DFT results

| crystal | symmetry | case | functional | remark | result |
|---|---|---|---|---|---|
| 3-atom Ti cluster on the bare, p(2×2)-reconstructed Si(100) surface with buckled dimers | - | most stable flat-lying geometry | r²SCAN+rVV10 | may include a change of the surface itself; an atom lies within the surface; the flat form isn't level | shortest Ti-Ti distance within the cluster 2.68 Å; shortest distance to a surface Si atom 2.58 Å; net Bader charge on the cluster 3.25 e; net Hirshfeld spin moment on the cluster 0.8 μB; adhesion energy against the free cluster frozen in this shape (positive if bound) 11.41 eV |
| H interstitial in amorphous In-Zn-O (In:Zn = 1:2) | - | independent structural model 1 with 156 atoms | HISS | a learned potential made the glass; the activation energy is too high, to judge by measurements | long-range migration barrier from the deepest site (charge +1) 1.30 eV |
| a-Ga2O3 | - | O atom (neighbours Ga at 1.84 Å (which has 4 O), Ga at 1.96 Å (5 O), Ga at 2.04 Å (4 O); 2.48 Å from the defect) at an O vacancy (charge 0; the missing O was bonded to 3 Ga; nearest metals Ga at 1.4 Å, Ga at 1.6 Å, Ga at 2.1 Å, Ga at 3.0 Å and Ga at 3.4 Å), spectrum broadened by 1 eV, photon energies calibrated using the experimental ZnO peak | LAK with a full core hole on r²SCAN geometries | not checked against measurements; a learned potential made the glass | peak cross-section of the O K-edge absorption (1st of 3 peaks) 1.18 Mb; peak cross-section of the O K-edge absorption (2nd of 3 peaks) 0.85 Mb; peak cross-section of the O K-edge absorption (3rd of 3 peaks) 0.46 Mb |
| MoBr2(a) + H(a) → MoBr(a) + HBr(a) on tetragonal MoSi2(112) (Si-terminated) | - | - | rev-vdW-DF2 | this method puts whole depositions too far uphill | reaction energy (each species adsorbed separately) 1.75 eV |
| cyclo[CH2CH2CH2CHCH](ads) on CoSi2(111), Si-terminated | - | - | detailed balance with unit sticking on rev-vdW-DF2 | this method missed its lab check on binding energies | log10 of the desorption rate constant in s⁻¹ (200 °C) 10.5; log10 of the desorption rate constant in s⁻¹ (300 °C) 11.8; log10 of the desorption rate constant in s⁻¹ (400 °C) 12.6 |
| low-density a-InGaZnO4 (ρ = 4.75 g/cm³) | - | Zn atom (bonded to 4 O; 3.27 Å from the defect) at interstitial H (charge +1; as a hydroxyl; nearest metals Zn at 2.4 Å, Ga at 2.5 Å, Zn at 2.7 Å, Zn at 3.3 Å and Zn at 3.3 Å) | HSE06 on r²SCAN geometries | such values missed their lab check; a learned potential made the glass; includes a lasting rearrangement of the glass | quadrupole coupling C_Q of ⁶⁷Zn 16.9 MHz |
| amorphous indium gallium zinc oxide with an atomic ratio of In:Ga:Zn = 2:2:1 | - | Zn atom (bonded to 5 O; 3.33 Å from the defect) at interstitial H (charge +1; as a hydroxyl; nearest metals Zn at 2.5 Å, Zn at 2.7 Å, Ga at 2.8 Å, In at 2.8 Å and In at 2.9 Å) | HSE06 on r²SCAN geometries | such values missed their lab check; a learned potential made the glass | quadrupole coupling C_Q of ⁶⁷Zn -20.1 MHz |
| α-cristobalite SiO2(101) surface with 4.9 single silanol groups per nm² | - | surface O atom (bonded to Si, and to Si of the adsorbate; 0.4 Å below the adsorbate-free surface's top heavy atom) beside the adsorbed product of the step O-Si(OEt)3* + H2O → O-Si(OH)(OEt)2* + EtOH (earlier: Si(OEt)4 binds at O-H and loses OEt as EtOH), adsorbed at a surface density of 0.61 × 10¹⁴ per cm² | HSE06 ΔSCF on r²SCAN+rVV10 geometries | its lab check passed, but had no case like this; the product may have lower forms | core-level O 1s binding energy (from the vacuum level of the adsorbate-free surface, calibrated to one measured line) 538.06 eV; core-level O 1s binding-energy shift (relative to the substrate's own line) 0.10 eV |
| adsorbate-free Ag(111) surface | - | ordered monolayer of the carboxylic acid C13H26O2 (R-COOH → RCOO* + ½ H2, R = dodecyl), Γ = 5.56 molecules nm⁻², 2/cell | rev-vdW-DF2 | not checked against measurements | reaction energy per molecule (from the uncoated surface and the gas, negative if favourable) -1.21 eV; reaction energy per area (from the uncoated surface and the gas, negative if favourable) -6.7 eV/nm²; work function of the uncoated surface 4.77 eV |
| La-doped zinc-blende AlN (25% of cations replaced) | - | 0 GPa, Al36La12N48 quasirandom supercell, single configuration | r²SCAN+rVV10 | not checked against measurements | energy relative to the wurtzite phase -66.5 meV per formula unit |
| zinc blende AlN with Zn on 4.17% of the cation sites and Ti on 4.17% of the cation sites | - | stress-free, one quasi-random Al44Zn2Ti2N48 cell | r²SCAN+rVV10 | not checked against measurements | energy relative to the wurtzite phase 55.5 meV per formula unit |
| OSG (SiCOH) with two methyl groups per three Si atoms (modeled as Si27C18O45H54) | - | reaction Si-O + H2O → Si-OH + H-O of one molecule with one Si-O bond, 3-bond average, typical sites | r²SCAN+rVV10 | this method missed its lab check on reaction energies; the glass is a bond-switching model | reaction energy (from the free gas and the empty glass, negative if favourable) 0.01 eV |
| trigonal YOF | - | Si interstitial | r²SCAN | this charge state isn't settled | distance from the Si atom to its nearest neighbour, O (charge -3) 1.78 Å |
| HfPtSi | Pnma | r2SCAN structure, axes b < a < c | r²SCAN+SOC | its Fermi surface is small, so slight doping could change this greatly | product ρλ of resistivity and mean free path (constant mean free path, along a) 218 ×10⁻¹⁶ Ω m²; product ρλ of resistivity and mean free path (constant mean free path, along b) 132 ×10⁻¹⁶ Ω m²; product ρλ of resistivity and mean free path (constant mean free path, along c) 274 ×10⁻¹⁶ Ω m²; product ρλ of resistivity and mean free path (constant mean free path, from the conductivity's mean over directions) 190 ×10⁻¹⁶ Ω m² |
| rock-salt YP | - | crystal structure from r2SCAN | HSE06 + Boltzmann transport with a constant mean free path | the same calculation in r2SCAN missed its lab check; its Fermi surface is small, so slight doping could change this greatly | apparent carrier density from the size of the mean Hall coefficient at 295 K 0.205 ×10²² cm⁻³; Hall mobility at 295 K per nm of mean free path 1.95 cm²/(V s) |
| adsorbed AlH3(N(CH3)3) on NiAl(110) with Al/Ni termination | - | - | optB88-vdW//rev-vdW-DF2 | the same calculation in rev-vdW-DF2 missed its lab check on binding energies | harmonic free energy of adsorption at 10 Pa (200 °C) -0.53 eV; harmonic free energy of adsorption at 10 Pa (300 °C) -0.27 eV; harmonic free energy of adsorption at 10 Pa (400 °C) -0.01 eV |
| NP-LaPdSn | - | r2SCAN-relaxed structure, b < a < c | r²SCAN + Boltzmann transport with a constant relaxation time | this method missed its lab check on Hall coefficients for a constant mean free path | ordinary weak-field Hall coefficient at 295 K (negative if electron-like) (field along a) 4.68 ×10⁻¹⁰ m³/C; ordinary weak-field Hall coefficient at 295 K (negative if electron-like) (field along b) -0.827 ×10⁻¹⁰ m³/C; ordinary weak-field Hall coefficient at 295 K (negative if electron-like) (field along c) 6.73 ×10⁻¹⁰ m³/C; ordinary weak-field Hall coefficient at 295 K (negative if electron-like) (averaged over directions) 3.53 ×10⁻¹⁰ m³/C |
| wurtzite AlN with Be on 16.7% of the cation sites and Ti on 16.7% of the cation sites | - | stress-free, one quasi-random Al32Be8Ti8N48 cell | r²SCAN | not checked against measurements | lattice constant a 3.114 Å; lattice constant c 4.884 Å |
| ruthenium (0001) (clean starting surface, added chlorine coverage 4.0 nm⁻²) | - | recoil ejection of Cl from the surface, momentum imparted along the outward normal to the topmost atom, Cl, held to the surface by 3 Cl-Ru bonds, 0.76 nm² surface cell at 0 K | r²SCAN+rVV10 on r²SCAN geometries | the same calculation in r2SCAN missed its lab check on differences between elements' cohesive energies | frozen-atom removal energy (to take neutral Cl far away with every atom frozen) 4.11 eV |
| α-Al2O3 (0001) (hydroxylated, bridging OH: 15.3 nm⁻²) | - | Al atom (bonded to 3 F, and to O of the surface) of intact adsorbed AlF3, adsorbed at a surface density of 0.73 × 10¹⁴ per cm² | PBEsol ΔSCF on r²SCAN+rVV10 geometries | its lab check passed, but had no case like this; its calibration, in a metal, may not carry over | core-level Al 2p3/2 binding energy (from the vacuum level of the adsorbate-free surface, calibrated to one measured line) 79.29 eV |
| Cu2O(100) with 5.6×10¹⁴ cm⁻² bridging OH (copper native oxide model) | - | reaction O-H* + MoCl5 → O-MoCl4* + HCl at a full inhibitor layer of acetic acid (bound by AcOH + OH* → C2H3O2* + H2O; 5.6 per nm²), less one molecule per cell,, 1.43 nm² supercell, gas pressure 10 Pa | transition-state theory on rev-vdW-DF2//r²SCAN+rVV10 | not checked against measurements; an unconfirmed saddle; the separated products may be too high; with estimated vibrations | log10 of the net rate per site in s⁻¹, ignoring competing reactions (250 °C) -3.6; log10 of the net rate per site in s⁻¹, ignoring competing reactions (400 °C) -3.0; log10 of the net rate per site in s⁻¹, ignoring competing reactions (550 °C) -2.5 |
| Si2 Ti1 | Fddd | freestanding nanowire (growth direction [010], diameter 0.44 nm), a < b < c setting, 9 atoms per wire unit cell, composition Ti3Si6, T = 300 K, transport along the wire axis | RPBE on rescaled r²SCAN geometries | not checked against measurements; partly reconstructed from the ideal cut; gapped, so only thermal carriers conduct and the value is very unsure | ballistic conductance 0.0005 G₀; ballistic conductance per cross-sectional area 0.0003 ×10¹⁵ S/m²; ratio to the bulk's ballistic conductance per area 0.0004; ratio to the bulk's conductivity (at the same constant relaxation time) 0.0001 |
| C–H bond cleavage in adsorbed cyclopentadiene to give adsorbed Cp and H on Co/Si-terminated CoSi(100) | - | - | rev-vdW-DF2 | not checked against measurements | reaction energy (each species adsorbed separately) 0.14 eV |
| C2H6/monoclinic HfO2(-111) adsorption system, bare surface | - | molecular adsorbate, areal density 0.76 nm⁻² | RPBE-D3//r²SCAN+rVV10 | - | adsorption energy (negative if bound) -0.33 eV |
| gaseous TiF3(C2H4) | - | name: (ethylene)trifluorotitanium | ωB97M-V//ωB97X-D3(BJ) | not checked against measurements | adiabatic electron affinity 1.87 eV |
| amorphous indium gallium zinc oxide with an atomic ratio of In:Ga:Zn = 4:1:1 | - | O atom (bonded to 3 In at 2.07 to 2.14 Å), pristine, quenched model 3 | LAK on r²SCAN geometries | such values missed their lab check; a learned potential made the glass | quadrupole coupling C_Q of ¹⁷O 2.54 MHz |
| surface reaction CH3C(O)O_ads → CH3CO_ads + O_ads on single-crystal Rh(111) | - | - | RPBE//rev-vdW-DF2 | - | activation barrier from the adsorbed reactant 1.43 eV |
| the reaction Al(C2H5)F2* → AlF2* + C2H5* on Al/Ir-terminated IrAl(110) | - | - | harmonic transition-state theory on optB88-vdW//rev-vdW-DF2 | the same calculation in rev-vdW-DF2 missed its lab check on barriers; the saddle has no imaginary mode on a rigid slab; an earlier saddle may be higher | log10 of the forward rate constant in s⁻¹ (200 °C) 8.8; log10 of the forward rate constant in s⁻¹ (300 °C) 9.4; log10 of the forward rate constant in s⁻¹ (400 °C) 9.8; log10 of the backward rate constant in s⁻¹ (300 °C, per site at unit coverages) 8.5; log10 of the reaction probability per collision from the gas (300 °C) 0.0 |
| W(110) (clean surface) | - | Si2Cl6 adsorbed on a full inhibitor layer of aniline (bound by aniline → C6H6N* + ½ H2; 2.0 per nm²), less one molecule per cell,, 1.48 nm² supercell, gas pressure 10 Pa | transition-state theory on rev-vdW-DF2//r²SCAN+rVV10 | not checked against measurements; a better pose may have been missed; with estimated vibrations | log10 of the equilibrium fractional coverage by the intact molecule, ignoring reactions (400 °C) -8.8 |
| isolated Ni atom on suspended pristine graphene | - | - | HSE06+rVV10 on r²SCAN+rVV10 geometries | the same calculation in r2SCAN+rVV10 missed its lab check | binding energy (at its deepest site, against the free atom, positive if bound) 0.57 eV; energy relative to the free atom (at the transition state for passing through) 8.62 eV |
| N1 Ta2 | P-31m | Co substitutional on Ta | r²SCAN | not checked against measurements | solution energy (against bulk Co and bulk Ta) 2.32 eV |
| amorphous indium gallium zinc oxide with an atomic ratio of In:Ga:Zn = 2:1:2 | - | O atom (of those within 4 Å) whose 1s level changes most at interstitial H (charge -1) | HSE06 on r²SCAN geometries | such values missed their lab check; a learned potential made the glass; some sites aren't minima in HSE06; some sites include a lasting rearrangement of the glass; most sites probably have a lower form | size of the quadrupole coupling C_Q of ¹⁷O (mean over the 3 sites where it's bonded to 1 In and 3 Zn) 3.03 MHz |